DFT results

Compound & System & Method & Remark & Shortest bond from adsorbate O to surface Mg [Å] & Largest Δr(C–O) upon adsorption [Å] & Largest C-C bond length change upon adsorption [Å] & Largest Δr(C–H) upon adsorption [Å] \\
\hline
HOAc on a clean MgO(100) surface & non-dissociative adsorption, θ = 0.71 nm⁻² & r²SCAN+rVV10 & at best metastable, as a reacted form is lower in r2SCAN+rVV10 & 2.17 & -0.015 & -0.008 & 0.004 \\